| compound | symmetry | system | functional | formation energy [eV] |
|---|---|---|---|---|
| Zn2PdHf | F-43m | neutral zinc monovacancy (next to 4 Pd and 4 Zn), relative to the pure elements, supercell of 32 atoms | PET-OMAD-S (machine-learned potential) | 2.03 |